Simulation summary

At the r2SCAN level, hexagonal ScIrSn (P-62m, No. 189) shows a volume-normalised absorption cross-section of a small spherical particle in water over 400–700 nm of 9.6 μm²/μm³ and a volume-normalised absorption cross-section of a small spherical particle in water over 700–1350 nm of 6.2 μm²/μm³.
According to r2SCAN, Ti3Au4Al2 (P-3m1) has a volume-normalised absorption cross-section of a small spherical particle in water over 400–700 nm of 14 μm²/μm³ and a volume-normalised absorption cross-section of a small spherical particle in water over 700–1350 nm of 4.7 μm²/μm³.
According to r2SCAN, orthorhombic YbPtIn4 (Cmcm, No. 63) has a volume-normalised absorption cross-section of a small spherical particle in water over 400–700 nm of 14 μm²/μm³ and a volume-normalised absorption cross-section of a small spherical particle in water over 700–1350 nm of 4.3 μm²/μm³.
At the r2SCAN level, tetragonal Y5Ru4Cu (P4/mmm, No. 123) shows a volume-normalised absorption cross-section of a small spherical particle in water over 400–700 nm of 21 μm²/μm³ and a volume-normalised absorption cross-section of a small spherical particle in water over 700–1350 nm of 7.1 μm²/μm³.
According to r2SCAN, hexagonal Hf6RuIn2 (P-62m, No. 189) has a volume-normalised absorption cross-section of a small spherical particle in water over 400–700 nm of 15 μm²/μm³ and a volume-normalised absorption cross-section of a small spherical particle in water over 700–1350 nm of 5.9 μm²/μm³.
At the r2SCAN level, Cu2RhGe (Fmmm) shows a volume-normalised absorption cross-section of a small spherical particle in water over 400–700 nm of 15 μm²/μm³ and a volume-normalised absorption cross-section of a small spherical particle in water over 700–1350 nm of 6.1 μm²/μm³.
At the r2SCAN level, tetragonal ordered Cs0.5Na0.5N2 (I41/amd, No. 141) shows a volume-normalised absorption cross-section of a small spherical particle in water over 400–700 nm of 1.7 μm²/μm³ and a volume-normalised absorption cross-section of a small spherical particle in water over 700–1350 nm of 50 μm²/μm³.
At the r²SCAN+rVV10 level, monoclinic La6P2NTe3 (C2/m, No. 12) shows a volume-normalised absorption cross-section of a small spherical particle in water over 400–700 nm of 7.6 μm²/μm³ and a volume-normalised absorption cross-section of a small spherical particle in water over 700–1350 nm of 14 μm²/μm³.
At the r2SCAN level, TiNb3Ga4 (Pmn21) shows a volume-normalised absorption cross-section of a small spherical particle in water over 400–700 nm of 12 μm²/μm³ and a volume-normalised absorption cross-section of a small spherical particle in water over 700–1350 nm of 4.6 μm²/μm³.
At the r²SCAN+U level, rhombohedral CaMn4O8 (R-3m, No. 166) shows a volume-normalised absorption cross-section of a small spherical particle in water over 400–700 nm of 2.4 μm²/μm³ and a volume-normalised absorption cross-section of a small spherical particle in water over 700–1350 nm of 2.2 μm²/μm³.
According to r2SCAN, tetragonal Y4Co3Ga16 (P4/mmm, No. 123) has a volume-normalised absorption cross-section of a small spherical particle in water over 400–700 nm of 9.5 μm²/μm³ and a volume-normalised absorption cross-section of a small spherical particle in water over 700–1350 nm of 3.2 μm²/μm³.
At the r2SCAN level, tetragonal Hf5RuZn4 (P4/mmm, No. 123) shows a volume-normalised absorption cross-section of a small spherical particle in water over 400–700 nm of 13 μm²/μm³ and a volume-normalised absorption cross-section of a small spherical particle in water over 700–1350 nm of 3.6 μm²/μm³.
At the r²SCAN+rVV10 level, tetragonal Ag3SiSe4 (I-42m, No. 121) shows a volume-normalised absorption cross-section of a small spherical particle in water over 400–700 nm of 4.7 μm²/μm³ and a volume-normalised absorption cross-section of a small spherical particle in water over 700–1350 nm of 16 μm²/μm³.
At the r2SCAN level, orthorhombic La2Ni4Zn5 (Fmmm, No. 69) shows a volume-normalised absorption cross-section of a small spherical particle in water over 400–700 nm of 17 μm²/μm³ and a volume-normalised absorption cross-section of a small spherical particle in water over 700–1350 nm of 5.6 μm²/μm³.
According to r2SCAN, rhombohedral LaPdAuZn (R3m, No. 160) has a volume-normalised absorption cross-section of a small spherical particle in water over 400–700 nm of 23 μm²/μm³ and a volume-normalised absorption cross-section of a small spherical particle in water over 700–1350 nm of 5.3 μm²/μm³.
At the r2SCAN level, orthorhombic ZnSc4Se3 (Cmmm, No. 65) shows a volume-normalised absorption cross-section of a small spherical particle in water over 400–700 nm of 27 μm²/μm³ and a volume-normalised absorption cross-section of a small spherical particle in water over 700–1350 nm of 8.8 μm²/μm³.
At the r2SCAN level, SrPd4Al8 (I4/mmm) shows a volume-normalised absorption cross-section of a small spherical particle in water over 400–700 nm of 15 μm²/μm³ and a volume-normalised absorption cross-section of a small spherical particle in water over 700–1350 nm of 5.0 μm²/μm³.
At the r2SCAN level, HfNb2Al (P21/m) shows a volume-normalised absorption cross-section of a small spherical particle in water over 400–700 nm of 15 μm²/μm³ and a volume-normalised absorption cross-section of a small spherical particle in water over 700–1350 nm of 4.4 μm²/μm³.
At the r2SCAN level, orthorhombic Ca6Ag5Sn (Immm, No. 71) shows a volume-normalised absorption cross-section of a small spherical particle in water over 400–700 nm of 39 μm²/μm³ and a volume-normalised absorption cross-section of a small spherical particle in water over 700–1350 nm of 5.7 μm²/μm³.
At the r2SCAN level, hexagonal InTi4N3 (P63/mmc, No. 194) shows a volume-normalised absorption cross-section of a small spherical particle in water over 400–700 nm of 19 μm²/μm³ and a volume-normalised absorption cross-section of a small spherical particle in water over 700–1350 nm of 3.8 μm²/μm³.
At the r2SCAN level, monoclinic Pt3BBi (C2/m, No. 12) shows a volume-normalised absorption cross-section of a small spherical particle in water over 400–700 nm of 14 μm²/μm³ and a volume-normalised absorption cross-section of a small spherical particle in water over 700–1350 nm of 4.4 μm²/μm³.
According to r2SCAN, cubic ZrZn22 (Fd-3m, No. 227) has a volume-normalised absorption cross-section of a small spherical particle in water over 400–700 nm of 7.0 μm²/μm³ and a volume-normalised absorption cross-section of a small spherical particle in water over 700–1350 nm of 2.3 μm²/μm³.
According to r2SCAN, Sr3Zn4 (Cmcm) has a volume-normalised absorption cross-section of a small spherical particle in water over 400–700 nm of 27 μm²/μm³ and a volume-normalised absorption cross-section of a small spherical particle in water over 700–1350 nm of 5.6 μm²/μm³.
At the r2SCAN level, HfNbPd (P4/nmm) shows a volume-normalised absorption cross-section of a small spherical particle in water over 400–700 nm of 13 μm²/μm³ and a volume-normalised absorption cross-section of a small spherical particle in water over 700–1350 nm of 5.0 μm²/μm³.